ωB97X-D3(BJ) run on the reactant complex of the gas-phase ligand exchange Si(CH3)(OCH3)3 + Al(CH3)3 → Si(CH3)2(OCH3)2 + Al(CH3O)(CH3)2, singlet finished: r(Al–O) for the bond made in the reaction = 2.01 Å, Mayer bond order of the new Al–O bond made by the reaction = 0.39
ωB97X-D3(BJ) run on the reactant complex of the gas-phase ligand exchange Ru(acac)2(CO)2 + AlCl3 → Ru(acac)Cl(CO)2 + Al(acac)Cl2, singlet; acac: acetylacetonate finished: r(Al–O) for the bond made in the reaction = 1.87 Å, Mayer bond order of the new Al–O bond made by the reaction = 0.63
ωB97X-D3(BJ) run on transition state of the gas-phase ligand exchange Ir(acac)(cod) + AlI3 → Ir(cod)I + Al(acac)I2, singlet path, step 1 of 2; acac: acetylacetonate, cod: 1,5-cyclooctadiene finished: r(Al–O) for the bond made in the reaction = 2.13 Å, Mayer bond order of the new Al–O bond made by the reaction = 0.33